DFT results

crystal & symmetry & functional & result \\
\hline
Y$_2$IrCu$_3$Ge$_4$ & P-4m2, tetragonal & r²SCAN & ε″ (interband, 3 eV) 12; ε″ (interband, 5 eV) 9.0 \\
ScMg$_3$ & P4/mmm, tetragonal & r²SCAN & ε″ (interband, 0.5 eV) 78; ε″ (interband, 0.75 eV) 41; ε″ (interband, 1 eV) 22; ε″ (interband, 1.25 eV) 19; ε″ (interband, 1.5 eV) 21; ε″ (interband, 2 eV) 15 \\